According to r2SCAN+rVV10 with HSE06 band edges, interstitial H in TlLuTe2 in R-3m (in the growth that favours it most) has a formation energy for EF in the middle of the band gap of 1.14 eV.
According to HSE, the (011) surface of beta-VO(SO4) in Pnma (ending in half a plane of O over S, half a plane of O and 2 O, from the bulk band edges) has an EA of 6.62 eV.
At the r²SCAN level, a neutral P vacancy in CdSiAsP in I212121 (P-rich) shows a formation energy of 2.87 eV.
According to r2SCAN with HSE06 band edges, arsenic on the gallium site in monoclinic Ga2O3 (Wyckoff 4i, x = 0.34, y = 0, z = 0.19, growth conditions giving the defect its lowest formation energy) (remark: further charges may be stable) has an E_form at the VBM (q = +2) of -3.97 eV, an E_form at the VBM (q = +1) of -0.94 eV and an E_form at the VBM (q = 0) of 1.76 eV.
At the r2SCAN+rVV10 level, MnSnS4 in P2/m shows an ionisation energy of the monolayer of 6.64 eV, a single-layer electron affinity of 5.66 eV, a layer thickness z_max − z_min from atomic coordinates of 2.83 Å, a monolayer strain on release from the crystal of 0.0 %, a layer-to-layer distance in the crystal of 5.85 Å and a shortest interlayer contact of 3.55 Å.
According to r2SCAN+rVV10 with HSE06 band edges, fluorine on the oxygen site in C17H17ClN2O3 in P-1 (Wyckoff 2i, x = 0.21, y = 0.91, z = 0.35, at equilibrium with the decomposition phases) has a formation energy for EF in the middle of the band gap of 2.38 eV.
According to HSE, an oxygen-site vacancy in Sr2B5O9(OH)·H2O in P1 (crystallographic site 1a located at 0.44, 0.85, 0.92) (remark: further charges may be stable) has an E(2+/0) - E_VBM of 3.88 eV and an E_CBM - E(2+/0) of 3.07 eV.
According to DD-RSH-CAM, phosphorus on the indium site in ZnInGaO4 in R3m (remark: further charges may be stable) has an E(2+/+) - E_VBM of 4.36 eV, an E_CBM - E(2+/+) of 0.11 eV, an E(+/0) - E_VBM of 4.44 eV and an E_CBM - E(+/0) of 0.03 eV.
According to r2SCAN+rVV10, the (100) surface of BaGaAlSe4 in P4/nbm (ending in 2 Se over BaGaAl) has a surface energy of 0.37 J m-2.
At the HSE level, hydrogen at an interstitial site in CaSc2TiO6 in R3 shows an E(+/0) - E_VBM of 4.17 eV, an E_CBM - E(+/0) of 1.03 eV, an E(0/−) - E_VBM of 4.46 eV and an E_CBM - E(0/−) of 0.74 eV.
According to r²SCAN, the (10-11) surface of NiNb3S6 in P6322 (ending in S over Nb, S, S, Nb, S and Ni) has a work function Φ of 4.57 eV.
At the HSE level, the lead self-interstitial in orthorhombic PbZrO3 shows an E(4+/2+) - E_VBM of 1.67 eV, an E_CBM - E(4+/2+) of 2.22 eV, an E(−/2−) - E_VBM of 3.15 eV, an E_CBM - E(−/2−) of 0.74 eV, an E(2−/4−) - E_VBM of 3.53 eV and an E_CBM - E(2−/4−) of 0.35 eV.